Task: estimate the PET-OMAD-S (machine-learned potential) result for substitutional Sn (Sn_Al) in aluminum (Al) (on 1 of 27 sublattice sites).
Answer: substitution energy E_sub 0.69 eV

Task: estimate the LAK result for Ga incorporated on the Si sublattice (Ga_Si) (site 1 of 7) in ordered Ge0.125Si0.875 (R3m, rhombohedral) (on 1 of 28 sublattice sites) (remark: doubtful: it includes the strain energy of another functional's geometry).
Answer: substitution energy E_sub 0.58 eV

Q: What does PET-OMAD-S (machine-learned potential) give for W incorporated on the Ta sublattice (W_Ta) in TaNb2N3 (Amm2, orthorhombic) (on 1 of 5 sublattice sites)?
A: The substitution energy E_sub is 1.64 eV.

Task: estimate the PET-MAD-S 1.6+D3(BJ) (machine-learned potential) result for Te incorporated on the Se sublattice (Te_Se) (site 3 of 5) in Cd6SSe5 (P3m1, trigonal) (on 1 of 15 sublattice sites).
Answer: substitution energy E_sub 0.53 eV

Q: What does MACE-MPA-0 (machine-learned potential) give for Bi incorporated on the Ta sublattice (Bi_Ta) in TiTaO4 (Cmmm, orthorhombic) (biaxial ε∥ = -1% on (100) ≡ {110}_tet, doping level 1/4)?
A: The substitution energy E_sub is 4.47 eV.

Task: estimate the PBE+D3(BJ) result for Cd incorporated on the In sublattice (Cd_In) (site 1 of 2) in InGa2N3 (Cm, monoclinic) (on 1 of 4 sublattice sites) (remark: doubtful: it includes the strain energy of another functional's geometry).
Answer: substitution energy E_sub 1.99 eV

Q: What does MACE-MPA-0 (machine-learned potential) give for Ni incorporated on the Fe sublattice (Ni_Fe) in iron palladium (FePd) (R-3m, rhombohedral) (on 1 of 16 sublattice sites)?
A: The substitution energy E_sub is -0.13 eV.

Q: What does PBE give for Si incorporated on the Ga sublattice (Si_Ga) (site 2 of 5) in ordered Ga0.625Al0.375N (P3m1, trigonal) (on 1 of 15 sublattice sites)?
A: The substitution energy E_sub is 0.34 eV.

Q: What does LDA give for Se substituting for P in AlB3P2Sb2 (Cmm2) (1 in 8) (remark: doubtful: it includes the strain energy of another functional's geometry)?
A: The substitution energy E_sub is 1.02 eV.

Task: estimate the PBEsol result for Al substituting for Si in NiSi (Pmmn) (1 in 16).
Answer: substitution energy E_sub -0.16 eV

Q: What does WC give for Ga incorporated on the Si sublattice (Ga_Si) (site 1 of 2) in TaNbSi2C4 (P3m1, trigonal) (on 1 of 8 sublattice sites) (remark: doubtful: it includes the strain energy of another functional's geometry)?
A: The substitution energy E_sub is 0.78 eV.

Q: What does PBE give for substitutional Sc (Sc_Li) in lithium (Li) (P-3m1, trigonal) (on 1 of 72 sublattice sites) (remark: doubtful: it includes the strain energy of another functional's geometry)?
A: The substitution energy E_sub is 0.97 eV.

Task: estimate the PBEsol result for Bi incorporated on the Sn sublattice (Bi_Sn) in cesium tin(IV) iodide double perovskite (on 1 of 4 sublattice sites).
Answer: substitution energy E_sub 0.34 eV

Q: What does LDA give for Cl incorporated on the O sublattice (Cl_O) in rock-salt strontium oxide (Fm-3m, cubic) (on 1 of 16 sublattice sites)?
A: The substitution energy E_sub is 3.37 eV.

Q: What does vdW-DF-cx give for Sb substituting for Si in Ir4SiGe3 (R3) (1 in 4) (remark: doubtful: it includes the strain energy of another functional's geometry)?
A: The substitution energy E_sub is 1.83 eV.

Task: estimate the PET-OMat-S (machine-learned potential) result for Ge incorporated on the Sb sublattice (Ge_Sb) in C1b MnPtSb (on 1 of 8 sublattice sites).
Answer: substitution energy E_sub 0.20 eV

Q: What does PET-MAD-S 1.6 (machine-learned potential) give for Zn substituting for Li in LiZrSiP (P4/nmm) (1 in 8)?
A: The substitution energy E_sub is 0.78 eV.

Q: What does r2SCAN give for Bi incorporated on the Se sublattice (Bi_Se) (site 2 of 4) in ordered CdS0.5Se0.5 (Pm, monoclinic) (on 1 of 8 sublattice sites) (remark: doubtful: it includes the strain energy of another functional's geometry)?
A: The substitution energy E_sub is 2.85 eV.

Q: What does PBEsol give for Ag incorporated on the Mg sublattice (Ag_Mg) in Cs2Mg2Br3I3 (P-6m2, hexagonal) (on 1 of 6 sublattice sites)?
A: The substitution energy E_sub is 3.62 eV.

Q: What does PET-OMAD-S (machine-learned potential) give for substitutional As (As_Te) in tellurium (Te) (P3_121, trigonal) (on 1 of 27 sublattice sites)?
A: The substitution energy E_sub is 0.00 eV.

Q: What does PBEsol give for Li substituting for Cd in wurtzite CdS (P63mc) (1 in 18)?
A: The substitution energy E_sub is 0.13 eV.

Q: What does PBEsol give for Ag incorporated on the Li sublattice (Ag_Li) in LiSiNO (Pca2_1, orthorhombic) (on 1 of 8 sublattice sites)?
A: The substitution energy E_sub is 3.85 eV.

Task: estimate the PBEsol result for Pd incorporated on the Ge sublattice (Pd_Ge) in ordered Si0.5Ge0.5O2 (Cmmm, orthorhombic) (on 1 of 4 sublattice sites) (remark: doubtful: it includes the strain energy of another functional's geometry).
Answer: substitution energy E_sub 3.92 eV

Q: What does PBE+D3(BJ) give for Se substituting for As in Al2PAs (P-4m2) (1 in 8) (remark: doubtful: it includes the strain energy of another functional's geometry)?
A: The substitution energy E_sub is 0.23 eV.